alpha-Ga2O3(0001) slab, 6.8 Å film by HSE06@PBE -> calculated E_gap 4.53 eV [measured: bulk Ga2O3 (α, corundum, R-3c): band gap 5.1 eV]
InN2Sc (space group R-3m, No. 166) by DFT (PBE) -> Debye temperature (elastic) 570.0 K
CuGaS2 (space group R-3m, No. 166), Hg substitutional on Ga, 1 in 7 by PET-MAD-S 1.6 (machine-learned potential) -> ΔE_sub 1.41 eV
gray antimony (Sb), (0001) surface, 18.4 Å film by DFT-LDA -> surface energy σ 0.36 J m⁻²
CuAu-ordered AsGa2Sb by PET-OMat-S (machine-learned potential) -> Debye temperature (elastic) 278.1 K
BiSb3Te6 (space group P1, No. 1), neutral Te vacancy defect (site 2 of 6), 30-atom cell, from the pure elements by r2SCAN+D3(BJ)-ATM (remark: doubtful: it includes the strain energy of another functional's geometry) -> formation enthalpy 1.56 eV
S5Se3Sn4 (space group P1, No. 1), neutral Se on the S site (site 1 of 5), 24-atom cell, from the pure elements by PBE+D3(BJ) -> formation enthalpy 0.29 eV
AlInO3(11-20) slab (space group R3c, No. 161), 7.8 Å film by DFT (PBE) -> ⟨dNN⟩ 1.917 Å, distance between the top and bottom atomic planes of the slab 7.094 Å, shortest interatomic distance 1.816 Å
CoNi3Si8 (space group Pm-3m) by DFT (PBE) -> unit-cell edge length a 5.405 Å
AuBr, sheet by PBEsol+D3(BJ) -> calculated largest energy gap near the Fermi level 1.969 eV, calculated HOMO-LUMO energy gap ΔEHL 1.969 eV
Bi2Te3, nanosheet by DFT (PBEsol) -> ionisation energy 5.41 eV
Al4RhRu3 (space group Im-3m, No. 229), neutral Al vacancy defect, 32-atom cell, from the pure elements by PET-OMAD-S (machine-learned potential) -> formation enthalpy 4.51 eV